Calculated properties

Compound  Symmetry  Method  Result
CoNiGeSi  P21  PET-OMat-S (machine-learned potential)  G_H 67.26 GPa; E_VRH 178.6 GPa
Ga₃ScO₆  R3̄  MACE-MPA-0+D3(BJ) (machine-learned potential)  G_H 80.52 GPa; E_VRH 206.8 GPa; C11 331.1 GPa; C12 134.1 GPa; C13 77.36 GPa; C33 236.3 GPa